* H at the Σ9 (221)[1-10] symmetric tilt grain boundary in fcc Cu, solute in interstitial positions, 1.3 per nm² of boundary area: r²SCAN + Landauer transport (remark: this method missed its lab check on pure metals' clean boundaries; may not be converged) ΔRA relative to the clean boundary 0.020 fΩ m², AR 0.268 fΩ m², mean electron reflection probability 23.4 %, Landauer G/A 0.8728 ×10¹⁵ S/m²
* tungsten at the symmetric [-111] tilt boundary Σ13 (431) of bcc molybdenum, Mo-site substitution, solute areal density 3.95 nm⁻²: r²SCAN + Landauer transport (remark: this method missed its lab check on pure metals' clean boundaries; the solute hardly binds there; the solute's site lies off the boundary plane; may not be converged) ΔRA relative to the clean boundary 0.011 fΩ m², AR 0.821 fΩ m², mean electron reflection probability 49.3 %, Landauer G/A 0.5999 ×10¹⁵ S/m²
* Ti substituting for Ni at the Σ3 (112)[1-10] symmetric tilt grain boundary in CsCl-type NiAl, solute concentration per unit boundary area: 1.24 nm⁻²: LAK + Landauer transport (remark: the same calculation in r2SCAN missed its lab check on pure metals' clean boundaries; may not be converged) ΔRA relative to the clean boundary 0.345 fΩ m², AR 0.651 fΩ m², mean electron reflection probability 40.5 %, Landauer G/A 0.6217 ×10¹⁵ S/m²
* Si at the (11-21)[1-100] symmetric tilt boundary in hexagonal close-packed Ru, Ru-site substitution, solute areal density 4.77 nm⁻²: LAK + Landauer transport (remark: the same calculation in r2SCAN missed its lab check on pure metals' clean boundaries; the solute changed the boundary's structure; may not be converged) ΔRA relative to the clean boundary 0.3 fΩ m², AR 0.698 fΩ m², mean electron reflection probability 52.4 %, Landauer G/A 0.7505 ×10¹⁵ S/m²
* N at the Σ11 (113)[1-10] symmetric tilt grain boundary in fcc Ir, interstitial, 1.17 solute atoms per nm²: r²SCAN + Landauer transport (remark: this method missed its lab check on pure metals' clean boundaries; may not be converged) ΔRA relative to the clean boundary 0.036 fΩ m², AR 0.321 fΩ m², mean electron reflection probability 39.5 %, Landauer G/A 1.233 ×10¹⁵ S/m²
* Mn at the Σ5 (210)[001] symmetric tilt grain boundary of Rh (fcc), Rh-site substitution, solute areal density 1.24 nm⁻²: LDA + Landauer transport (remark: the same calculation in r2SCAN missed its lab check on pure metals' clean boundaries; what a magnetic solute adds depends strongly on the functional; may not be converged) ΔRA relative to the clean boundary 0.037 fΩ m², AR 0.353 fΩ m², mean electron reflection probability 45.3 %, Landauer G/A 1.283 ×10¹⁵ S/m²
* symmetric Σ7 (321)[-111] tilt grain boundary in RuAl (CsCl structure) decorated with S on Ru sites, solute concentration per unit boundary area: 1.0 nm⁻²: LAK + Landauer transport (remark: the same calculation in r2SCAN missed its lab check on pure metals' clean boundaries; may not be converged) ΔRA relative to the clean boundary 0.090 fΩ m², AR 1.26 fΩ m², mean electron reflection probability 63.3 %, Landauer G/A 0.5004 ×10¹⁵ S/m²